| Formula | Symmetry | System | Theory | Result |
|---|---|---|---|---|
| rhombohedral Ti₅Pt₅Ge₃Si₂ | R3m | +2.4% biaxial strain in the (0001) plane | SevenNet-0 (machine-learned potential) | volume 17.8 Å^3/atom |
| rhombohedral MgScGaO₄ | R3m | +4.5% uniaxial strain along [0001] | PBE | cell parameter a 3.290 angstrom; c-axis lattice parameter 26.44 angstrom; density 4.079 g/cm^3; avg. NN distance r_NN 2.004 angstrom; minimum distance from Mg to its nearest neighbors 1.989 angstrom; longest Mg bond length in the first coordination shell 2.050 angstrom |
| tetragonal Ni₅Zn₂Al₃ | P4/mmm | +2% biaxial strain in the (100) plane, other dimensions held | LDA | density of states within about 0.2 eV of the Fermi energy 0.493 states/eV per atom |
| tetragonal HfSnTe₄ | I-4 | +1.2% biaxial strain in the (001) plane | SCAN | calculated E_g (direct) 0.783 eV |